* cyclo-C(CH2CH2)CHCHCHCH adsorption structure on Ru(10-11): rev-vdW-DF2 net Bader charge on the adsorbate -0.75 e, work function change on adsorption (one adsorbate per 0.93 nm²) -1.04 eV, highest harmonic wavenumber of the adsorbate 3088 cm-1
* Si27C18O45H54 model of porous organosilicate glass (SiCOH) with two methyls for every three silicon atoms, one Kr atom, at one cell's lowest site, centred 2.71 Å from the nearest atom of the undisturbed glass, closest contact Kr to H 3.07 Å: rev-vdW-DF2 on r²SCAN+rVV10 geometries (remark: not checked against measurements; the glass is a bond-switching model) solution energy (from the free gas, negative if bound) -0.23 eV
* β-Si3N4(0001) with 6.0 NH2 and 6.0 NH per nm², N atom (in F4H3MoN2; bonded to H, N and Mo) of the adsorbed product of the step N-MoF5* + N2H4 → N-MoF4(NHNH2)* + HF (earlier: MoF6 binds at N-H and loses F as HF), coverage 0.67 per nm²: r²SCAN ΔSCF on r²SCAN+rVV10 geometries (remark: not checked against measurements; the product may have lower forms; less sure, as electrons probably drifted into a level that the hole pulls down) core-level N 1s binding-energy shift (relative to N bonded to 2 H and N in gaseous N2H4) -2.91 eV, final-state (screening) part of the N 1s shift (relative to N bonded to 2 H and N in gaseous N2H4) -3.02 eV
* gaseous Ti(OtBu)⁻, triplet, anion of: (tert-butoxo)titanium: PBE0-D3(BJ)//ωB97X-D3(BJ) (remark: the singlet is spin-contaminated, so the true gap is probably about twice this) electronic energy of the singlet relative to the triplet 0.38 eV